DFT results

Formula; Space group; Method; Formation energy from the elements [eV per atom]
CsK2In2AlSe6; C2; r²SCAN+rVV10; -1.18
weberite-type La3NbO7; No. 62; DFT-r2SCAN; -3.58
Mg2Ni3O8; No. 12; r²SCAN+U; -1.46
BaSrZnTeO6; No. 134; r²SCAN+rVV10; -2.29